Simulation summary

pristine iridium (111) substrate, surface Ir atom (bonded to 9 Ir, and to O of the adsorbate; level with the adsorbate-free surface's top heavy atom; one of 2 alike) beside the adsorbed product of the step Cu(acac)2 → Cu(acac)* + acac*, 0.98 nm⁻² coverage | RPBE ΔSCF on r2SCAN+rVV10 geometries (remark: its lab check passed, but had no case like this; the product may have lower forms) | core-level Ir 4f7/2 binding energy (from the Fermi level, calibrated to one measured line): 60.64 eV | core-level Ir 4f7/2 binding-energy shift (relative to the substrate's own line): -0.17 eV